Simulation summary

Br3 Ge1 Li1 (Pnma)
functional: r2SCAN
ε$_{∞}$ (r2SCAN): 4.42

Ge1 Li1 Mg1 Ni1 (F$\bar{4}$3m)
functional: r2SCAN
spectrally averaged (700–1350 nm) volume-normalised absorption of a small nanosphere in water: 14.6 μm² per μm³
spectrally averaged (400–700 nm) volume-normalised absorption of a small nanosphere in water: 10.5 μm² per μm³

ZrO(OH)$_{2}$·6H$_{2}$O (P2/m)
functional: derived from perturbation theory for the dielectric response (r²SCAN)
maximum principal refractive index n$_{max}$: 1.68
max. principal BEC of Zr: 7.89 e

Ba4 Pd3 Si5 (R3)
functional: PBEsol, from the Fermi surface
direction-averaged plasma frequency: 1.88 eV

Ge2 P2 S6 (C2/m)
functional: r²SCAN+rVV10, at 0 K, by one route
spontaneous electric polarisation (P$_{s}$): 0.0 μC/cm²

BiB3S6 (P21/c)
functional: r²SCAN+rVV10
crystallographic density D$_{x}$: 3.31 g/cm^3
signed distance to the hull of all other phases (positive above): 21 meV/atom
cohesive energy E$_{c}$: 4.44 eV atom⁻¹

Pd2BiSb (P-6m2), wavelength: 633, thickness: 10
functional: PBEsol, for the best-conducting or the mean polarisation
lowest plasmon energy (best-conducting or mean polarization): 13.85 eV

BaBiI (P4/nmm)
functional: r2SCAN
crystallographic density D$_{x}$: 6.61 g/cm^3
signed distance to the hull of all other phases (positive above): 8 meV/atom
cohesive energy E$_{c}$: 3.34 eV atom⁻¹
DOS(E$_{F}$): 0.16 per eV per atom

PbTeO$_{3}$ (lead tellurite) (R3m)
functional: r2SCAN
computed energy band gap: 2.00 eV

Na1 O3 Rb1 Si1 (P2$_{1}$)
functional: HSE06
computed direct band gap: 5.81 eV

Ag1 Al1 Li2 (Fm$\bar{3}$m)
functional: r2SCAN
root-mean-square Fermi speed ⟨v_F²⟩^(1/2): 11.58 10⁵ m/s

Pa1 Ru1 Sn1 (Pnma)
functional: PBEsol
crystallographic density D$_{x}$: 12.06 g/cm^3
DOS(E$_{F}$): 1.01 per eV per atom